An O atom (neighbours Ga at 1.81 Å (which has 5 O), Ga at 1.84 Å (4 O), Ga at 1.88 Å (5 O)) in amorphous Ga<sub>2</sub>O<sub>3</sub> (a-Ga<sub>2</sub>O<sub>3</sub>) (pristine, quenched model 1, 1 eV broadening, energies calibrated against the measured ZnO peak) was studied in r²SCAN with a full core hole (remark: such values missed their lab check; a learned potential made the glass), where its oxygen K-edge photoabsorption onset (defined by σ reaching 0.25 Mb) equals 533.45 eV, its centroid energy of the O K-edge absorption spectrum between 528 and 548 eV equals 538.96 eV, its oxygen K-edge absorption peak energy (1st of 2 peaks) equals 535.2 eV and its O K-edge absorption peak energy (2nd of 2 peaks) equals 537.7 eV.
An O atom (neighbours Zn at 1.87 Å (which has 4 O), Zn at 1.97 Å (5 O), In at 2.04 Å (6 O)) in amorphous InGaZnO4 (defect-free, quenched sample 7, 1 eV broadening, energy scale calibrated to ZnO's measured peak) was studied in r²SCAN with a full core hole (remark: such values missed their lab check; a learned potential made the glass), where its oxygen K-edge photoabsorption onset (defined by σ reaching 0.25 Mb) equals 531.56 eV, its centroid energy of the O K-edge absorption spectrum between 528 and 548 eV equals 538.47 eV, its oxygen K-edge absorption peak energy (1st of 3 peaks) equals 533.6 eV, its O K-edge absorption peak energy (2nd of 3 peaks) equals 535.8 eV and its energy of the 3rd of 3 absorption maxima at the oxygen K edge equals 537.7 eV.
An O atom (neighbours Ga at 1.84 Å (which has 5 O), Zn at 1.96 Å (4 O), In at 2.09 Å (6 O)) in amorphous In-Ga-Zn-O (In:Ga:Zn = 1:1:2) (pristine, quenched model 1, 1 eV broadening, energies calibrated against the measured ZnO peak) was studied in r²SCAN with a full core hole (remark: such values missed their lab check; a learned potential made the glass), where its oxygen K-edge photoabsorption onset (defined by σ reaching 0.25 Mb) equals 532.32 eV, its centroid energy of the O K-edge absorption spectrum between 528 and 548 eV equals 538.24 eV, its oxygen K-edge absorption peak energy (1st of 2 peaks) equals 534.4 eV and its O K-edge absorption peak energy (2nd of 2 peaks) equals 537.9 eV.
An O atom (neighbours Zn at 1.97 Å (which has 4 O), Zn at 2.02 Å (4 O), In at 2.11 Å (5 O), Zn at 2.12 Å (5 O)) in amorphous In-Ga-Zn-O (In:Ga:Zn = 5:1:6) (pristine, quenched model 1, 1 eV broadening, energies calibrated against the measured ZnO peak) was studied in r²SCAN with a full core hole (remark: such values missed their lab check; a learned potential made the glass), where its oxygen K-edge photoabsorption onset (defined by σ reaching 0.25 Mb) equals 531.59 eV, its centroid energy of the O K-edge absorption spectrum between 528 and 548 eV equals 538.48 eV, its oxygen K-edge absorption peak energy (1st of 3 peaks) equals 533.7 eV, its O K-edge absorption peak energy (2nd of 3 peaks) equals 537.6 eV and its energy of the 3rd of 3 absorption maxima at the oxygen K edge equals 540.8 eV.